α-alumina, point defect v<sub>Al</sub>, charge -1, spin 1, about C1 symmetry, nucleus: Al with 6 O at 1.84 to 1.99 Å, 1.87 Å from the atom with the most spin, mean of 2 alike | HSE06 hybrid DFT (remark: the isotropic part lacks core polarization) | ²⁷Al isotropic hyperfine coupling constant: -9.90 MHz | axial part b of the aluminum-27 hyperfine interaction (A∥ = A<sub>iso</sub> + 2b): 0.65 MHz